Calculated properties

Q: What does HSE06 on r2SCAN+rVV10 geometries give for perovskite BaZrO3 with 1 W substituting for Zr and 1 Ba vacancy per 8 formula units (stress-free R3m cell, most stable atomic arrangement found) (remark: not checked against measurements)?
A: The calculated bandgap is 3.78 eV.

Q: What does HSE06 on r2SCAN+rVV10 geometries give for S-substituted tetragonal HfO2 (P42/nmc) with S on 6.25% of the anion sites (σ = 0, Hf32O60S4 supercell) (remark: not checked against measurements; the tetragonal cell is distorted, and is tetragonal only on average)?
A: The calculated bandgap (counting any defect levels) is 4.46 eV.